First-principles data

With r2SCAN, we obtain for YZrMn₄Ge₄ (P4/mmm) a plasma frequency of 2.03 eV, a rms Fermi velocity of 2.32 ×10⁵ m/s, a resistivity times mean free path of 30.1 ×10⁻¹⁶ Ω m², a lowest plasma frequency of 1.80 eV, a highest plasma frequency of 2.14 eV and a resistivity times mean free path along best axis of 26.5 ×10⁻¹⁶ Ω m².